Crystal & Symmetry & System & Functional & Remark & Result & experiment \\
\hline
Al2GeI2 & - & Sb substituting for Ge in a sheet, 1 in 7 & GGA-PBE & - & density of electronic states g(E) within roughly 0.4 eV on either side of the Fermi level 0.234 states/eV per atom & - \\
pyrite iron(II) disulfide & Pa$\bar{3}$, No. 205 & - & HSE & - & calculated lowest direct band-gap energy E$_{dir}$ 1.734 eV & - \\
Ni$_{2}$GeSi (0 1 0) & Pmc2$_{1}$, No. 26 & 5.6 Å thin film & DFT-LDA & - & vacuum work function 4.7 eV & - \\
monoclinic indium germanate (1 1 0) & - & 16.0 Å thin film & HSE06@PBE & - & calculated lowest direct band-gap energy E$_{dir}$ 3.359 eV & bulk In2Ge2O7 (C2/m): band gap = 4.43 eV \\
Bi$_{2}$Te$_{2}$Se & R$\bar{3}$m, No. 166 & 2D sheet, layer count 1 & SCAN & - & ionisation energy 5.5 eV & - \\
W2Mo2SSe7 & Cm & neutral Li interstitial, 24-atom cell & rev-vdW-DF2 & - & calculated widest gap in the density of states around E$_{F}$ 0.755 eV; calculated energy gap between occupied and unoccupied states 0.000 eV & - \\
TaNbC$_{2}$ & P$\bar{6}$m2, No. 187 & - & GGA-PBEsol & without LO-TO splitting & ω$_{max}$(Γ) 696 cm⁻¹ & - \\
MoReS$_{3}$Se & P3m1, No. 156 & Sb atom occupying a Se lattice site, site fraction 1/4 & PBE+D3(BJ) & doubtful: the cells may differ in a second way, such as a distortion that only some of them made, so their differences needn't come from the stated change & substitution energy -0.1 eV & - \\